DFT results

When C6Br2N4S2 (space group P21/c) (at 6 GPa) is calculated with HSE06+D3, the calculated VBM–CBM gap is 1.3 eV.